| Crystal | Space group | Case | Method | Remark | Result | lab value |
|---|---|---|---|---|---|---|
| CuHg2AlTe4 | Pmn21 | - | PBEsol0 | doubtful: the k-mesh, or the interpolation on it, may be too coarse | E_onset (α = 10 μm⁻¹) 2.337 eV | - |
| Ba2CuInO3S | P4/nmm | [110], [001] shear strain component = +3% | r2SCAN meta-GGA | - | E_onset (α = 10 μm⁻¹) 2.940 eV; reflectivity R(λ = 589 nm) 17.54 %; 589 nm refractive index 2.430; extinction coefficient at 589 nm 0.148; 193 nm refractive index 2.557; extinction coefficient at 193 nm 1.025 | - |
| AlKO4Si | I-4 | under biaxial strain of -1.5% in the (001) plane, other dimensions fixed | r2SCAN meta-GGA | - | E_onset (α = 10 μm⁻¹) 7.445 eV; reflectivity R(λ = 589 nm) 4.364 %; 589 nm refractive index 1.528; extinction coefficient at 589 nm 0.000; 193 nm refractive index 1.706; extinction coefficient at 193 nm 0.003 | unstrained AlKO4Si (kalsilite, P63): refractive index 1.54 (at 589 nm, single listed value) |
| monoclinic InO4Ta | - | - | r2SCAN meta-GGA | - | E_onset (α = 10 μm⁻¹) 4.702 eV; reflectivity R(λ = 589 nm) 13.91 %; 589 nm refractive index 2.189; extinction coefficient at 589 nm 0.000; 193 nm refractive index 2.254 | - |
| As5Ga6Sb | Pm | - | r2SCAN meta-GGA | - | E_onset (α = 10 μm⁻¹) 2.003 eV; reflectivity R(λ = 589 nm) 39.90 %; 589 nm refractive index 4.327; extinction coefficient at 589 nm 0.648; 193 nm refractive index 1.287; extinction coefficient at 193 nm 2.680 | - |
| Na2Se5 | C2/m | [001], [010] shear strain component = +2.25% | HSE06 hybrid DFT | - | E_onset (α = 10 μm⁻¹) 2.011 eV; reflectivity R(λ = 589 nm) 34.95 %; 589 nm refractive index 3.796; extinction coefficient at 589 nm 0.584; 193 nm refractive index 1.461; extinction coefficient at 193 nm 1.481 | - |
| Cl3Sc | Pmmn | - | DSH | - | E_onset (α = 10 μm⁻¹) 6.785 eV; reflectivity R(λ = 589 nm) 7.653 %; 589 nm refractive index 1.765; extinction coefficient at 589 nm 0.000; 193 nm refractive index 2.156; extinction coefficient at 193 nm 0.001 | - |
| Pd2Si2TiZr | R3m | - | r²SCAN-L | - | E_onset (α = 10 μm⁻¹) 1.510 eV; reflectivity R(λ = 589 nm) 58.84 %; 589 nm refractive index 5.225; extinction coefficient at 589 nm 3.468; 193 nm refractive index 1.287; extinction coefficient at 193 nm 2.649 | - |